Calculated properties

| formula | case | functional | remark | result |
|---|---|---|---|---|
| S at a (10-11)[1-210] STGB in hcp Ru | solute in place of Ru, solute density per area 1.52 nm⁻² | PBEsol + Landauer transport | the same calculation in r2SCAN missed its lab check on pure metals' clean boundaries; may not be converged | specific resistance added to the clean boundary's 0.194 fΩ m²; specific resistance 0.477 fΩ m²; mean electron reflection probability 43.6 %; Landauer conductance per area 0.9126 ×10¹⁵ S/m² |
| bcc Mo Σ3 (111)[1-10] symmetric tilt GB with Cu at the boundary | solute in place of Mo, solute density per area 1.45 nm⁻² | LAK + Landauer transport | the same calculation in r2SCAN missed its lab check on pure metals' clean boundaries; may not be converged | specific resistance added to the clean boundary's 0.008 fΩ m²; specific resistance 0.815 fΩ m²; mean electron reflection probability 48.6 %; Landauer conductance per area 0.5968 ×10¹⁵ S/m² |
| Ti-decorated Σ9 (221)[1-10] symmetric tilt grain boundary in fcc Cu | solute in place of Cu, solute density per area 5.21 nm⁻² | LAK + Landauer transport | the same calculation in r2SCAN missed its lab check on pure metals' clean boundaries; the solute changed the boundary's structure; may not be converged | specific resistance added to the clean boundary's 0.321 fΩ m²; specific resistance 0.576 fΩ m²; mean electron reflection probability 39.6 %; Landauer conductance per area 0.6881 ×10¹⁵ S/m² |
| interstitial H at the Σ7 (321)[-111] symmetric tilt grain boundary in CsCl-type RuAl | solute coverage of 1.0 nm⁻² | LAK + Landauer transport | the same calculation in r2SCAN missed its lab check on pure metals' clean boundaries; may not be converged | specific resistance added to the clean boundary's 0.16 fΩ m²; specific resistance 1.34 fΩ m²; mean electron reflection probability 64.6 %; Landauer conductance per area 0.4823 ×10¹⁵ S/m² |
| Ru at the Σ5 (210)[001] symmetric tilt grain boundary in fcc Rh | substituting for Rh, 1.24 solute atoms per nm² | LAK + Landauer transport | the same calculation in r2SCAN missed its lab check on pure metals' clean boundaries; may not be converged | specific resistance added to the clean boundary's 0.026 fΩ m²; specific resistance 0.328 fΩ m²; mean electron reflection probability 43.7 %; Landauer conductance per area 1.335 ×10¹⁵ S/m² |
| interstitial O at an asymmetric Σ75 (3 -4 0)/(2 -11 10) GB in fcc Ir, 52.2° | site ranked 68 of 132 by stability with a machine-learned interatomic potential (1 = most stable), 0.9 solute atoms/nm² | LAK + Landauer transport | the same calculation in r2SCAN missed its lab check on pure metals' clean boundaries | specific resistance added to the clean boundary's 0.085 fΩ m²; specific resistance 0.701 fΩ m²; mean electron reflection probability (incident from the (3 -4 0) grain) 58.6 %; mean electron reflection probability (incident from the (2 -11 10) grain) 57.9 %; Landauer conductance per area 0.8310 ×10¹⁵ S/m² |
| B_i at the Σ9(221)[1-10] STGB in NiAl (CsCl type) | solute coverage of 4.06 nm⁻² | r²SCAN + Landauer transport | this method missed its lab check on pure metals' clean boundaries; a lower structure may exist; the solute changed the boundary's structure; may not be converged | specific resistance added to the clean boundary's 0.33 fΩ m²; specific resistance 1.45 fΩ m²; mean electron reflection probability 60.6 %; Landauer conductance per area 0.4178 ×10¹⁵ S/m² |
| Σ11 (113) symmetric tilt grain boundary about the [1-10] axis in fluorite CoSi2, with Mo substituting for Si | solute coverage of 2.13 nm⁻² | PBEsol + Landauer transport | the same calculation in r2SCAN missed its lab check on pure metals' clean boundaries; may not be converged | specific resistance added to the clean boundary's 2.03 fΩ m²; specific resistance 3.90 fΩ m²; mean electron reflection probability 76.0 %; Landauer conductance per area 0.1947 ×10¹⁵ S/m² |
| Σ5 (210)[001] symmetric tilt grain boundary of Cu3Au-type Al3Sc with substitutional Cu on Al sites | solute coverage of 0.89 nm⁻² | PBEsol + Landauer transport | the same calculation in r2SCAN missed its lab check on pure metals' clean boundaries; may not be converged | specific resistance added to the clean boundary's 0.25 fΩ m²; specific resistance 1.73 fΩ m²; mean electron reflection probability 50.1 %; Landauer conductance per area 0.2890 ×10¹⁵ S/m² |
| Al on the Ni site at the (011) twin boundary in MnP-type NiSi | solute coverage of 3.01 nm⁻² | LAK + Landauer transport | the same calculation in r2SCAN missed its lab check on pure metals' clean boundaries; may not be converged | specific resistance added to the clean boundary's 0.040 fΩ m²; specific resistance 1.93 fΩ m²; mean electron reflection probability 51.9 %; Landauer conductance per area 0.2689 ×10¹⁵ S/m² |